Computed values

r2SCAN meta-GGA predicts that a defect pair of interstitial H and a vacancy on the Si sublattice in zinc-blende Si0.5Ge0.5 (an ordered alloy, charge -1, C3v symmetry, local vibrational mode: the highest of 2, mainly a stretch of Ge-H) (remark: the ground state's spin is unsure; another spin is lower in r2SCAN) has a harm. freq. of 2041 1/cm, an ω_harm (64-site cell, 1 k-point) of 1988 1/cm and a harmonic frequency with the defect's H replaced by D of 1453 1/cm.
ωB97X-D3(BJ) gives gaseous Li(OH) (name: hydroxolithium) a harmonic frequency 1 of 4 (lowest to highest) of 399 1/cm, a harmonic frequency 2 of 4 (lowest to highest) of 409 1/cm, a harmonic frequency 3 of 4 (lowest to highest) of 970 1/cm and a harmonic frequency 4 of 4 (lowest to highest) of 4042 1/cm.